Simulation summary

Ca4TeSF4 (space group Cmmm, no. 65) by DFT-HSE06 => computed band gap 3.3 eV
BiSn4Ga2As (space group Aem2, no. 39), under biaxial strain of +2.4% in the (001) plane by DFT-r2SCAN => longest Ga bond length in the first coordination shell 2.712 Å, ε_⊥ (normal to the (001) plane) -2.384 %
Ag6CaSb2 (space group P4/mmm, no. 123) by WC => cell volume per atom 21 Å3/atom
SnHgRb2Se4 (space group I-42m, no. 121) by DFT-r2SCAN => lowest q = 0 optical phonon frequency ν_opt (minus sign if imaginary) 35.75 cm^-1